Calculated properties

Crystal; Space group; System; Method; Remark; Result
trigonal zirconium(IV) sulfide (ZrS2); P-3m1, trigonal; 1T, tension along [0001], other stresses relaxed; r2SCAN+rVV10; -; "lateral strain ε_lat normal to the plane containing the load axis and [2-1-10] at 12.5% longitudinal tensile strain -0.1 %; lateral strain ε_lat normal to the plane containing the load axis and [2-1-10] at 15% longitudinal tensile strain -0.1 %"
cubic platinum dialuminide (PtAl2); Fm-3m, cubic; cubic fluorite, constant equitriaxial tension of 2 GPa plus stretching along [111], other σ components relaxed, Δσ and Δε taken from the equitriaxial state; r2SCAN; -; lateral strain ε_lat normal to the plane containing the load axis and [1-10] at 15% longitudinal tensile strain -5.0 %
TiN; Fm-3m; ordered alloy with Nb on 1 of 8 Ti sites, neutral Ti7NbN8 cell of symmetry Fm-3m, in tension along [100], other stresses relaxed; r2SCAN; -; "lateral strain ε_lat normal to the plane containing the load axis and [010] at 13.6% longitudinal tensile strain -1.9 %; lateral strain ε_lat normal to the plane containing the load axis and [010] at 15% longitudinal tensile strain -2.2 %; lateral strain ε_lat normal to the plane containing the load axis and [010] at 17.5% longitudinal tensile strain -2.5 %"
Pd2Al3; P-3m1; D513 structure, in tension along [10-10], other stresses relaxed; r2SCAN; -; "lateral strain ε_lat normal to the plane containing the load axis and [-12-10] at 15% longitudinal tensile strain -1.6 %; lateral strain ε_lat normal to the plane containing the load axis and [-12-10] at 17.5% longitudinal tensile strain -1.6 %; lateral strain ε_lat normal to the plane containing the load axis and [-12-10] at 20% longitudinal tensile strain -1.6 %; lateral strain ε_lat normal to the plane containing the load axis and [-12-10] at 22.5% longitudinal tensile strain -1.5 %; lateral strain ε_lat normal to the plane containing the load axis and [-12-10] at 25% longitudinal tensile strain -1.5 %"
cubic ruthenium aluminide (RuAl); Pm-3m, cubic; [210] tensile deformation with full transverse and shear relaxation; r2SCAN; past the first instability in r2SCAN; "[001] lateral strain at a longitudinal tensile strain of 17.5% -4.2 %; [001] lateral strain at a longitudinal tensile strain of 19.1% -4.6 %; [001] lateral strain at a longitudinal tensile strain of 19.7% -4.7 %; [001] lateral strain at a longitudinal tensile strain of 20% -4.8 %; [001] lateral strain at a longitudinal tensile strain of 20.6% -5.2 %; [001] lateral strain at a longitudinal tensile strain of 21.2% -6.7 %"
hexagonal IrAl3; P63/mmc, hexagonal; Na3As prototype, [0001] tensile loading, all other stresses zero; r2SCAN; -; "[2-1-10] lateral strain at a longitudinal tensile strain of 1% -0.1 %; [2-1-10] lateral strain at a longitudinal tensile strain of 2.5% -0.2 %; [2-1-10] lateral strain at a longitudinal tensile strain of 5% -0.5 %; [2-1-10] lateral strain at a longitudinal tensile strain of 7.5% -0.7 %; [2-1-10] lateral strain at a longitudinal tensile strain of 10% -0.9 %; [2-1-10] lateral strain at a longitudinal tensile strain of 12.5% -1.1 %"
copper (Cu); Fm-3m, cubic; ordered alloy with In substituting for 1 of 16 Cu atoms, neutral Cu15In cell with Im-3m symmetry, [110] tension, lateral contraction and shears free to relax; r2SCAN; -; "lateral strain ε_lat normal to the plane containing the load axis and [001] at 1% longitudinal tensile strain 0.2 %; lateral strain ε_lat normal to the plane containing the load axis and [001] at 2.5% longitudinal tensile strain 0.4 %; lateral strain ε_lat normal to the plane containing the load axis and [001] at 5% longitudinal tensile strain 1.1 %; lateral strain ε_lat normal to the plane containing the load axis and [001] at 6.2% longitudinal tensile strain 1.5 %; lateral strain ε_lat normal to the plane containing the load axis and [001] at 7.5% longitudinal tensile strain 2.0 %; lateral strain ε_lat normal to the plane containing the load axis and [001] at 10% longitudinal tensile strain 3.8 %"
molybdenum (Mo); Im-3m, cubic; ordered alloy with Ti substituting for 1 of 16 Mo atoms, Mo15Ti (Pm-3m), neutral cell, [100] uniaxial tension with lateral and shear stresses relaxed; r2SCAN; -; "lateral strain ε_lat normal to the plane containing the load axis and [010] at 1% longitudinal tensile strain -0.3 %; lateral strain ε_lat normal to the plane containing the load axis and [010] at 2.5% longitudinal tensile strain -0.6 %; lateral strain ε_lat normal to the plane containing the load axis and [010] at 5% longitudinal tensile strain -1.3 %; lateral strain ε_lat normal to the plane containing the load axis and [010] at 7.5% longitudinal tensile strain -1.8 %; lateral strain ε_lat normal to the plane containing the load axis and [010] at 10% longitudinal tensile strain -2.4 %; lateral strain ε_lat normal to the plane containing the load axis and [010] at 12.5% longitudinal tensile strain -3.2 %"
hexagonal zinc(II) oxide (ZnO); P63mc, hexagonal; wurtzite-type, stretched along [2-1-13] with transverse and shear stresses relaxed to zero; r2SCAN; -; [01-10] lateral strain at a longitudinal tensile strain of 20.6% -1.6 %
cubic lithium fluoride (LiF); Fm-3m, cubic; [110] tensile deformation with full transverse and shear relaxation; r2SCAN; past the first instability in r2SCAN; "[001] lateral strain at a longitudinal tensile strain of 30% -7.9 %; [001] lateral strain at a longitudinal tensile strain of 32.5% -8.3 %; [001] lateral strain at a longitudinal tensile strain of 35% -8.7 %"
indium(III) phosphide (InP); F-43m, cubic; ordered alloy with Cd substituting for 1 of 8 In atoms, F-43m In7CdP8 cell, zero net charge, [111] tensile loading, transverse and shear stresses relaxed; r2SCAN; -; "lateral strain ε_lat normal to the plane containing the load axis and [1-10] at 15% longitudinal tensile strain -2.7 %; lateral strain ε_lat normal to the plane containing the load axis and [1-10] at 17.5% longitudinal tensile strain -2.7 %; lateral strain ε_lat normal to the plane containing the load axis and [1-10] at 18.8% longitudinal tensile strain -2.7 %; lateral strain ε_lat normal to the plane containing the load axis and [1-10] at 20% longitudinal tensile strain -2.4 %"